With hybrid DFT (HSE06), we obtain for a (210)-oriented surface of barium aluminum telluride BaAl2Te4 (No. 125) (top layer BaTe (out of BaAl2Te2), then Te, Al2Te (out of BaAl2Te2) and Te, from the bulk band edges) an electron affinity of 2.46 eV.